Calculated properties

rev-vdW-DF2 run on Pd5 cluster on freestanding monolayer MoS2 with one in 16 top S atoms missing, unreacted on the surface (remark: the same calculation in r2SCAN+rVV10 missed its lab check; the flat form isn't level) finished: E_upright/heaped − E_flat = -0.11 eV
DFT (PBEsol) run on a 5-atom Nb cluster on Ti(0001), unreacted with the surface (remark: the same calculation in r2SCAN+rVV10 missed its lab check; the program warned about an electronic state; the slab's magnetism may be an artefact) finished: E_upright/heaped − E_flat = 0.80 eV
HSE06+D3(BJ)//r²SCAN+rVV10 run on Co_n (n = 6) on bare rutile-phase TiO2(110), unreacted on the surface (remark: the same calculation in r2SCAN+rVV10 missed its lab check; another search's cluster is lower in this method; the program warned about an electronic state; depends on the slab's thickness) finished: E_upright/heaped − E_flat = 0.60 eV
DFT (PBEsol) run on gold cluster (n = 4) on a bare InP(110) substrate, unreacted on the surface (remark: the same calculation in r2SCAN+rVV10 missed its lab check; rests on an intact structure that is metastable against reacting with the surface; the flat form isn't level) finished: E_upright/heaped − E_flat = 0.67 eV
r²SCAN+rVV10 run on 4-atom Nb cluster on bare W-terminated WC(0001), unreacted on the surface (remark: this method missed its lab check) finished: E_upright/heaped − E_flat = 0.89 eV